First-principles data

Formula; Space group; Method; Calculated absorption edge offset above E_g [eV]; Direct absorption onset at α = 10 μm⁻¹ [eV]; Direct absorption coefficient at 589 nm [per μm]; Theoretical maximum power conversion efficiency of a 0.5 μm thick solar cell from direct absorption [%]
orthorhombic BaPbMnSe3; #63; r2SCAN+rVV10 shifted to the HSE06 gap; 0.10; 3.05; 0.00; 16.2
monoclinic PdSbO4; #13; r2SCAN shifted to the HSE06 gap; 0.09; 1.55; 29; 29.8
monoclinic FeSb3(PO4)4; #6; r2SCAN+U shifted to the HSE06 gap; 0.31; 3.69; 0.74; 14.4
orthorhombic PdSc2NpO8; #65; r2SCAN shifted to the HSE06 gap; 0.53; 3.84; 0.00; 8.2